Computed values

Compound	Symmetry	System	Method	DOS within ~0.4 eV of EF [states/eV per atom]
IrPdNi2Si2	P4mm, #99	substitutional bismuth on the silicon site (next to 1 Ir, 4 Ni and 4 Pd), substituted fraction x = 1/8	r²SCAN	0.346